Calculated properties

1. the reaction PtF6* + Si* → PtF5* + SiF* on Pt(111): rev-vdW-DF2 (remark: the saddle is only one stage's, and another may be higher; DFT didn't follow the whole path) Pt-F distance in the transition state (breaking bond) 1.97 Å, F-Si distance in the transition state (forming bond) 2.59 Å, magnitude of the transition state's imaginary frequency (rigid slab) 67 cm-1, net Bader charge on the adsorbate in the transition state -0.03 e, zero-point correction to the forward barrier -0.02 eV